DFT results

Calculations on Ag₃Cl₅Rb₂ (C2/m, #12) with r²SCAN+rVV10 yield an electron effective mass for density of states calculations of 0.45 m_0, an effective density of states in the conduction band at room temperature of 7.7e+18 per cm³, an energy distance from the lowest conduction band to the next of 1.87 eV, a mh of 2.5 m_0, a density-of-states mass md* for holes of 7.8 m_0 and an effective density of states in the valence band at room temperature of 5.4e+20 per cm³. With r2SCAN meta-GGA, we obtain for barium niobium gallium silicate (Ba₃Ga₃NbSi₂O₁₄) (P321, #150) an electron effective mass for density of states calculations of 2.0 m_0, an effective density of states in the conduction band at room temperature of 7.2e+19 per cm³, an energy distance from the lowest conduction band to the next of 0.45 eV, a mh of 5.6 m_0, a density-of-states mass md* for holes of 8.3 m_0 and an effective density of states in the valence band at room temperature of 6e+20 per cm³. With r2SCAN meta-GGA, we obtain for GdInO₆Te (P312, #149) an electron effective mass for density of states calculations of 0.25 m_0, an effective density of states in the conduction band at room temperature of 3.2e+18 per cm³, a gap to the next-higher conduction band in the same spin channel of 2.96 eV, an opposite-spin CB edge relative to the overall CB minimum of 0.10 eV, a mh of 6.9 m_0 and a density-of-states mass md* for holes of 9.0 m_0. With r2SCAN meta-GGA, we obtain for CuFeRhS₄ (P4₁22, #91) an electron effective mass for density of states calculations of 0.77 m_0, an effective density of states in the conduction band at room temperature of 1.7e+19 per cm³, a gap to the next-higher conduction band in the same spin channel of 0.04 eV, a mh of 2.5 m_0, a density-of-states mass md* for holes of 5.8 m_0 and an effective density of states in the valence band at room temperature of 3.5e+20 per cm³. With r²SCAN+rVV10, we obtain for KAuNpSe3 (Cmcm) an electron effective mass for density of states calculations of 6.8 m_0, an effective density of states in the conduction band at room temperature of 4.4e+20 per cm³, a gap to the next-higher conduction band in the same spin channel of 0.00 eV, an opposite-spin CB edge relative to the overall CB minimum of 0.86 eV, a mh of 1.0 m_0 and a density-of-states mass md* for holes of 1.9 m_0. With r2SCAN meta-GGA, we obtain for AgCsO₈Se₂ (C2/m, #12) an electron effective mass for density of states calculations of 9.6 m_0, an effective density of states in the conduction band at room temperature of 7.5e+20 per cm³, an energy distance from the lowest conduction band to the next of 4.19 eV, a mh of 3.2 m_0, a density-of-states mass md* for holes of 5.8 m_0 and an effective density of states in the valence band at room temperature of 3.5e+20 per cm³. With r²SCAN+rVV10, we obtain for SbSe₃Tl₃ (P2₁3, #198) an electron effective mass for density of states calculations of 2.5 m_0, an effective density of states in the conduction band at room temperature of 9.8e+19 per cm³, an energy distance from the lowest conduction band to the next of 0.00 eV, a mh of 1.4 m_0, a density-of-states mass md* for holes of 3.9 m_0 and an effective density of states in the valence band at room temperature of 1.9e+20 per cm³. Calculations on Pd(SeO3)2 (P21/c) with r2SCAN meta-GGA yield an electron effective mass for density of states calculations of 2.2 m_0, an effective density of states in the conduction band at room temperature of 8.3e+19 per cm³, an energy distance from the lowest conduction band to the next of 0.00 eV, a mh of 3.1 m_0, a density-of-states mass md* for holes of 3.6 m_0 and an effective density of states in the valence band at room temperature of 1.7e+20 per cm³. With r2SCAN meta-GGA, we obtain for InNaS₂ (R3̄m, #166) an electron effective mass for density of states calculations of 0.95 m_0, an effective density of states in the conduction band at room temperature of 2.3e+19 per cm³, an energy distance from the lowest conduction band to the next of 2.52 eV, a mh of 0.96 m_0, a density-of-states mass md* for holes of 5.5 m_0 and an effective density of states in the valence band at room temperature of 3.2e+20 per cm³. Calculations on Cl₆NaPbV (P312, #149) with r²SCAN+U+rVV10 yield an electron effective mass for density of states calculations of 8.1 m_0, an effective density of states in the conduction band at room temperature of 5.8e+20 per cm³, a gap to the next-higher conduction band in the same spin channel of 1.16 eV, a mh of 10 m_0, a density-of-states mass md* for holes of 9.0 m_0 and an effective density of states in the valence band at room temperature of 6.8e+20 per cm³. Calculations on CoKRhSe₃ (P2₁/m, #11) with r2SCAN meta-GGA yield an electron effective mass for density of states calculations of 4.2 m_0, an effective density of states in the conduction band at room temperature of 2.2e+20 per cm³, a gap to the next-higher conduction band in the same spin channel of 0.03 eV, a mh of 3.7 m_0, a density-of-states mass md* for holes of 6.7 m_0 and an effective density of states in the valence band at room temperature of 4.3e+20 per cm³. With r²SCAN+U, we obtain for BiMnInO6 (P-31c) an electron effective mass for density of states calculations of 0.38 m_0, an effective density of states in the conduction band at room temperature of 5.9e+18 per cm³, a gap to the next-higher conduction band in the same spin channel of 0.63 eV, a mh of 7.2 m_0, a density-of-states mass md* for holes of 8.7 m_0 and an effective density of states in the valence band at room temperature of 6.5e+20 per cm³. Calculations on Na₃NiO₆Sc₂ (C2/m, #12) with r²SCAN+U yield an electron effective mass for density of states calculations of 15 m_0, an effective density of states in the conduction band at room temperature of 1.4e+21 per cm³, a gap to the next-higher conduction band in the same spin channel of 1.73 eV, a mh of 12 m_0, a density-of-states mass md* for holes of 15 m_0 and an effective density of states in the valence band at room temperature of 1.5e+21 per cm³. With r²SCAN+U+rVV10, we obtain for Cl₆CoCuTl (P1, #1) an electron effective mass for density of states calculations of 5.9 m_0, an effective density of states in the conduction band at room temperature of 3.6e+20 per cm³, a gap to the next-higher conduction band in the same spin channel of 0.04 eV, a mh of 2.7 m_0, a density-of-states mass md* for holes of 3.1 m_0 and an effective density of states in the valence band at room temperature of 1.3e+20 per cm³. With r2SCAN meta-GGA, we obtain for Ag₂MnS₄Sn (I4̄, #82) an electron effective mass for density of states calculations of 0.24 m_0, an effective density of states in the conduction band at room temperature of 2.9e+18 per cm³, a gap to the next-higher conduction band in the same spin channel of 0.77 eV, a mh of 2.2 m_0, a density-of-states mass md* for holes of 3.6 m_0 and an effective density of states in the valence band at room temperature of 1.7e+20 per cm³. Calculations on As₂InO₈Y (I4̄m2, #119) with r2SCAN meta-GGA yield an electron effective mass for density of states calculations of 0.37 m_0, an effective density of states in the conduction band at room temperature of 5.6e+18 per cm³, an energy distance from the lowest conduction band to the next of 2.83 eV, a mh of 3.3 m_0, a density-of-states mass md* for holes of 5.6 m_0 and an effective density of states in the valence band at room temperature of 3.4e+20 per cm³.